the study of doping limits (r2SCAN, against HSE06's band edges) gives Cu3PSe4 (copper selenophosphate) [I-42m, No. 121] an E_pin(p-type) − E_VBM of -0.98 eV and an n-type Fermi-level pinning position below the conduction band edge of 0.50 eV. the study of doping limits (r2SCAN+rVV10, against HSE06's band edges) gives Al3SbTe3 [Pna21] an E_pin(p-type) − E_VBM of 0.29 eV, an n-type Fermi-level pinning position below the conduction band edge of 0.51 eV and a lower of the n-type and p-type doping limits of 0.29 eV. the study of doping limits (r2SCAN, against HSE06's band edges) predicts that Ag4Hg4V3O12(AsO4) [C2, No. 5] has an E_pin(p-type) − E_VBM of 0.93 eV, an n-type Fermi-level pinning position below the conduction band edge of 1.15 eV and a lower of the n-type and p-type doping limits of 0.93 eV. the study of doping limits (r2SCAN, against HSE06's band edges) gives CaCdO2 [R-3m, No. 166] an E_pin(p-type) − E_VBM of 0.41 eV and an n-type Fermi-level pinning position below the conduction band edge of -0.05 eV.